Computed values

Task: estimate the HSE06 on r2SCAN geometries result for an O atom (neighbours Zn at 2.02 Å (which has 3 O), Zn at 2.03 Å (4 O), In at 2.16 Å (6 O), In at 2.17 Å (6 O); 2.52 Å from the defect) at an O vacancy (charge 0; the missing O was bonded to 1 Ga and 2 Zn; nearest metals Ga at 1.5 Å, Zn at 1.5 Å, Zn at 2.2 Å, Ga at 3.2 Å and Ga at 3.6 Å) in am-InGaZnO₄ (remark: such values missed their lab check; a learned potential made the glass).
Answer: quadrupole coupling C_Q of ¹⁷O -2.88 MHz and field-gradient asymmetry η 0.66

Q: What does RPBE//rev-vdW-DF2 give for the reaction W((CH3)3CN)2(N(CH3)2)2(g) + H2(g) → W(s) + 2 CH3C(CH2)CH3(g) + 2 CH3NCH2(g) + 2 NH3(g) (remark: this method missed its lab check, putting depositions too far uphill)?
A: The electronic reaction energy is 1.38 eV, the reaction free energy with each gas at 1 bar (200 °C) is -1.95 eV, the reaction free energy with each gas at 1 bar (300 °C) is -2.62 eV and the reaction free energy with each gas at 1 bar (400 °C) is -3.27 eV.

Q: What does RPBE//rev-vdW-DF2 give for the reaction MoO(PhEt)* → MoO* + PhEt* on Mo(110) (PhEt: ethylbenzene) (remark: this method puts whole depositions too far uphill)?
A: The reaction energy (each species adsorbed separately) is 0.15 eV.

Q: What does DFT-r2SCAN give for an O atom (bonded to 2 In, 1 Ga and 1 Zn; to 1 In, 1 Ga and 1 Zn without the defect; 2.85 Å from the defect) at interstitial H (charge -1; as H on metal; nearest metals In at 1.8 Å, Ga at 2.3 Å, Ga at 2.7 Å, Zn at 2.8 Å and Zn at 3.0 Å) in In-Ga-Zn oxide (amorphous, 4:2:3 metal atomic ratio) (remark: not checked against measurements; a learned potential made the glass; usually not the lowest form at this charge; without the cell's charged background, about 0.2 eV higher per unit of positive charge; with the core hole its sign may differ)?
A: The initial-state O 1s binding-energy shift (relative to its element's mean in the defect-free film) is -0.54 eV and the initial-state O 1s binding-energy shift (relative to the same atom without the defect) is -0.27 eV.

Q: What does r2SCAN-D4//ωB97X-D3(BJ) give for the formation of CpNiH and Al(CH₂CHCH₂)(CH₃)₂ from CpNi(allyl) and AlH(CH₃)₂ by gas-phase ligand exchange (remark: not checked against measurements)?
A: The reaction enthalpy at 298 K is 114.0 kJ/mol.

Q: What does r2SCAN with HSE06 band edges give for Cu on Y's site in YAl3N4 in Cm (an ordered alloy) (remark: not converged with the cell's size; less sure for a partly filled d or f shell; an unsure finite-size correction; the host's gap may be too narrow; this method missed its lab check)?
A: The transition level above valence band (+4/+2) is 0.58 eV and the transition level below conduction band (+4/+2) is 3.12 eV.

Task: estimate the a collision-limit estimate on PBE0-D3(BJ) with Lindemann falloff result for the gas-phase reaction POF3 → PF3 + O (remark: not checked against measurements; the products need a change of spin).
Answer: log10 of an upper bound on the rate constant in s⁻¹ (300 °C, in 100 Pa of N2) -32.2

Task: estimate the transition-state theory on HSE06-D3(BJ)//r2SCAN+rVV10 result for the reaction SiH3* → SiH2* + H* (decomposition of an adsorbed fragment; the group's H moves to a surface Si atom that is three or more bonds from its site, and its Si atom bonds to a surface Si atom that is bonded to its site) at the two atoms of one dimer (Si-SiH3 and Si-H) on otherwise clean Si(001)-2×1, with one C atom in the nearest like top site that isn't bonded to the site (2.36 nm² cell) (remark: r2SCAN+rVV10 missed its lab check on barriers; a bare dimer is flat rather than buckled in some state; a lower path may exist; a spin crossing wasn't calculated; a structure isn't fully relaxed; its electronic state is in doubt).
Answer: log10 of the rate constant of crossing the barrier in s⁻¹ (400 °C) 4.4, log10 of the rate constant of crossing the barrier in s⁻¹ (600 °C) 6.2, log10 of the rate constant of crossing the barrier in s⁻¹ (800 °C) 7.4 and log10 of the rate constant of crossing the barrier in s⁻¹ (1000 °C) 8.2

Q: What does ωB97M-V//r2SCAN+rVV10 give for atomic H adsorbed on GaN(0001), with H on three in four of the top Ga atoms (adsorbate surface density 0.95 × 10¹⁸ m⁻²) (remark: not checked against measurements; the slab has an unscreened polarization field; at best metastable, as a reacted form is lower in r2SCAN+rVV10; a bond of the surface opens)?
A: The adsorption energy (negative if bound) is -0.89 eV and the adsorption energy (against half a free H2 molecule) is 1.46 eV.

Q: What does HSE06 on r2SCAN+rVV10 geometries give for polar orthorhombic (Pca21) HfO2 with Sc on 12.5% of the cation sites and compensating vacancies on 3.12% of the O sites (stress-free, one quasi-random Hf28Sc4O62 cell, uniform polarization reversal through the tetragonal structure)?
A: The computed band gap (at the transition state) is 5.55 eV.

Q: What does PBE0-D3(BJ) on r2SCAN+rVV10 geometries give for the reaction Si-F + HCl → Si-Cl + HF of one molecule with one Si-F bond in amorphous silicon oxyfluoride (SiOF) whose F atomic fraction is 7% (represented by Si₃₆F₈O₆₈) (for a single 1.58 Å bond chosen for its low-energy transition state, bond lengths at the attacked atom Si–F 1.58 Å and Si–O 1.60, 1.61 and 1.61 Å, departing F bound to 1 Si) (remark: the glass is a bond-switching model)?
A: The computed gap of the cell at Γ (before the molecule comes) is 8.47 eV, the computed gap of the cell at Γ (with the molecule beside it, before it reacts) is 7.97 eV, the computed gap of the cell at Γ (at the transition state) is 8.41 eV and the computed gap of the cell at Γ (in the product) is 8.32 eV.

Q: What does scalar-relativistic r2SCAN give for the isolated neutral S–Pb diatomic system (different orbitals for different spins, lowest state found)?
A: The expectation value of S² (0.3 Å apart) is 2.00, the expectation value of S² (0.35 Å apart) is 2.00, the expectation value of S² (0.4 Å apart) is 2.00, the expectation value of S² (0.45 Å apart) is 6.01, the expectation value of S² (0.5 Å apart) is 2.04 and the expectation value of S² (0.6 Å apart) is 2.00.

Task: estimate the CCSD(T)//ωB97X-D3(BJ) result for the gas-phase dissociative electron attachment e⁻ + SeH(iPr) → Se(iPr)⁻ + H (remark: not checked against measurements).
Answer: thermochemical threshold energy at 0 K 1.33 eV

Task: estimate the r2SCAN+rVV10 result for perovskite-structured NaTaO₃ (Pnma phase, no external stress, a ≤ b ≤ c in pseudocubic notation) (remark: not checked against measurements).
Answer: mean bond angle at the anions that join octahedra 155.4 degrees and largest deviation of a cell angle from 90° 0.8 degrees

Q: What does B2GP-PLYP-D3(BJ)//ωB97X-D3(BJ) give for the gas-phase ion-pair formation e⁻ + SiMe2(NEt2) → SiMe2⁻ + NEt2⁺ (rearranged) + e⁻ (remark: not checked against measurements)?
A: The thermochemical threshold energy at 0 K is 7.59 eV.

Task: estimate the optB88-vdW//rev-vdW-DF2 result for the reaction CH2NH2* → CH2NH* + H* on Hf/N-terminated HfN(100) (remark: the same calculation in rev-vdW-DF2 missed its lab check; the program warned about an electronic state; the barrier may be too low, as DFT didn't follow the whole path).
Answer: activation barrier from the adsorbed reactant 1.23 eV